Calculations on FeMnNi<sub>3</sub> [Imm2] with DFT (PBEsol) yield a density of states within about 0.2 eV of the Fermi level of 1.315 states/eV per atom, a spin polarisation near the Fermi level of 7.14 % and a largest spin moment on one atom of 2.606 μB.